Simulation summary

isolated HfO2(011) slab of 5 cation layers cleaved from the bulk polar orthorhombic Pmn21 phase, orientation indexed to a 3.4 × 5.1 × 3.8 Å cell, 1 HF taken up at each surface in every 43 Å² lateral cell, face naming from the as-cut polarization; one-shot HSE06 on r2SCAN+rVV10 orbitals and geometries (remark: not checked against measurements; the film left that phase as it relaxed, and what it became depends on the search; sensitive to the arrangement of H; the k-mesh can miss a band edge); ionization energy at the positive polar face: 8.27 eV; E_vac − E_VBM at the negative polar surface: 8.40 eV; electron affinity χ of the positively poled surface: 2.30 eV; Eea (negatively polarised face): 2.43 eV; computed VBM–CBM gap (counting any surface states): 5.97 eV
isolated slab with 8 metal-atom layers built from bulk P42/nmc Hf0.5Zr0.5O2 in the (100) orientation, alternating Hf/Zr planes, coverage of 1 O_ads (peroxo) per 37 Å² per side, indexed to a 3.6 × 3.6 × 5.2 Å cell; one-shot HSE06 on r2SCAN+rVV10 orbitals and geometries (remark: this method missed its lab check; it may have no barrier to the lower form; only metastable; the k-mesh can miss a band edge); bulk-based ionization potential (IP) of the surface with higher E_vac: 7.73 eV; bulk-based ionization potential (IP) of the surface with lower E_vac: 7.70 eV